Computed values

compound	space group	system	theory	atomic volume [Å^3/atom]
Pt3Cd2Cu	P-3m1	-	OFR2	15.7
Cu₂GeS₃	Imm2	uniaxially strained by -1.5% along [010]	DFT-HSE06	18.5